Simulation summary

Crystal  Symmetry  System  Functional  Remark  Result
Ti5Sn3  P63/mcm  (0001) surface  DFT (r2SCAN)  on (0001), next to Ti  DFT-r2SCAN reaction barrier for H2O dissociation from the adsorbed molecular precursor 0.41 eV; E_ads(dissociated H2O, adjacent fragments, r2SCAN) -3.31 eV; r2SCAN transition-state energy for H2O dissociation -0.586 eV
Cu8Ag(301) slab  I4/mmm  -  DFT (r2SCAN)  on (301), next to Cu  ΔE‡_diss from H2O(g) (r²SCAN) 0.82 eV; DFT-r2SCAN reaction barrier for H2O dissociation from the adsorbed molecular precursor 1.17 eV; r2SCAN transition-state energy for H2O dissociation 0.82 eV; E_ads(dissociated H2O, adjacent fragments, r2SCAN) -0.50 eV
Ba2BiIrO6  R-3  -  DFT (r2SCAN)  -  E_f -1.9 eV per atom
ThPSe  P4/nmm  -  DFT (r2SCAN)  -  modulus of elasticity in shear 44 GPa; elastic modulus 114 GPa